DFT results

formula; space group; functional; result; experiment
La2SiF2; P-3m1, #164; HSE06; "theoretical least direct gap 0.80 eV; theoretical band gap with spin-orbit coupling 0.48 eV"; -
Sr2RuO5; Pnma; HSE06; theoretical least direct gap 1.54 eV; -
VCaSi2O6; C2/c, #15; r2SCAN+U; theoretical least direct gap 2.52 eV; -
magnesium hafnium oxide Mg2HfO4; R-3m, #166; HSE06; theoretical least direct gap 5.63 eV; -
Y2NaOF5; I-4m2, #119; HSE06; theoretical least direct gap 7.72 eV; -
aluminum chromium oxide AlCrO3; R3c, #161; HSE06; theoretical least direct gap 4.79 eV; -
LuYO3; R-3; HSE06; theoretical least direct gap 6.02 eV; -
TiAlLaCaO6; Pc, #7; HSE06; "theoretical least direct gap 4.84 eV; theoretical band gap with spin-orbit coupling 4.78 eV"; -
Cd4Te3S; I-42m, #121; HSE06; "theoretical least direct gap 1.50 eV; theoretical band gap with spin-orbit coupling 1.27 eV"; -
wurtsalt ZrZnN2; -; HSE06; "theoretical least direct gap 3.96 eV; theoretical band gap with spin-orbit coupling 3.23 eV; density 6.26 g/cm³; energy above competing phases -37 meV/atom"; -
Al8Ga5MgSr3Li3N16; P1, #1; HSE06; "theoretical least direct gap 3.43 eV; theoretical band gap with spin-orbit coupling 3.31 eV"; -
Si(CN2)2; P-4n2; HSE06; theoretical least direct gap 5.53 eV; -
lithium gallium oxide LiGaO2; Pnma, #62; r2SCAN+rVV10; theoretical least direct gap 4.49 eV; LiGaO2 (orthorhombic, Pna21): band gap = 5.6 eV
gadolinium chromium oxide Gd6CrO12; R-3, #148; HSE06; theoretical least direct gap 1.76 eV; -
dolomite (CaMgC2O6); -; HSE06; theoretical least direct gap 7.68 eV; -
yttrium bismuth sulfide YBiS3; Pnma, #62; HSE06; "theoretical least direct gap 2.92 eV; theoretical band gap with spin-orbit coupling 2.17 eV"; -